First-principles data

[r2SCAN meta-GGA] Sr2CuP2O8 in C2/m (remark: not the ground state): net moment = 0.08 μB per atom
[SOGGA] ZrTi7C4 in #6, neutral V_Ti (site 5 of 5), 36-site supercell: density of states within about 0.4 eV of the Fermi level = 0.664 states/eV per atom
[SevenNet-0 (machine-learned potential)] aluminum arsenate in #65, N_O (next to 2 Al and 1 As), 1 out of 32: substitution energy = 5.04 eV
[DFT (PBEsol)] PdNiCu2 in #166, (10-10) face, t_film = 5.2 Å: work function = 4.86 eV
[DFT (PBEsol)] Sb4SiSe7S in #160: calculated band gap = 0.48 eV
[MACE-MPA-0+D3(BJ) (machine-learned potential)] KHBr2 in #194, (11-20) face, t_film = 10.2 Å: surface energy = 0.19 J/m²
[HSE06 hybrid DFT] KNa2SbCl6 in R3, neutral K interstitial, 30-atom cell: calculated widest gap near the Fermi level = 2.445 eV, calculated gap between filled and empty levels = 1.719 eV, net spin moment of the cell = 1 μB, largest spin moment on one atom = 0.418 μB
[r2SCAN+rVV10] Y2PdAu3Al4 in #115, Fe_Pd, 1 out of 4 (remark: doubtful: it includes the strain energy of another functional's geometry): substitution energy = 1.84 eV